Calculated properties

| Compound | Symmetry | System | Functional | Result |
|---|---|---|---|---|
| AgCd2AlSe4 | I-42m | - | PET-MAD-S 1.6 (machine-learned potential) | lowest optical-branch frequency at the BZ center (negative for an imaginary mode) 35.21 cm⁻¹ |
| orthorhombic MoCu<sub>3</sub> intermetallic | Pmm2 | - | HSE06 | average DOS within approximately ±0.2 eV of the Fermi level 0.450 states/eV per atom; Fermi-surface average of v<sub>F</sub> 3.979 10⁵ m/s |
| InAl4SbAs4 | R3m | +1% biaxial strain in the (11-20) plane | LDA | E(ε) − E(0) 2.097 meV/atom; mean in-plane normal stress in the tension-positive convention 1.357 GPa |
| orthorhombic ordered In<sub>0.25</sub>Al<sub>0.75</sub>N | Amm2 | -0.8% uniaxial strain along [100] | PET-OMat-S (machine-learned potential) | E(ε) − E(0) 0.638 meV/atom; σ<sub>uniaxial</sub> (tensile > 0) -2.144 GPa |